La4BiSe3 (space group #47) | DFT-r2SCAN | net magnetic moment 0.0 μB per atom
BaCu2GeS4 (space group #152), temperature: 600, bands: hse06, doping: 19 | r²SCAN's bands fitted to HSE06's (with spin-orbit coupling) | band gap of the bands used, in HSE06 with spin-orbit coupling, negative for an overlap 2.46 eV
Co2VSi (space group Fm-3m) | DFT-r2SCAN | net magnetic moment 0.8 μB per atom
Pr3TbO6 (space group #148) | DFT-r2SCAN | bulk modulus 133 GPa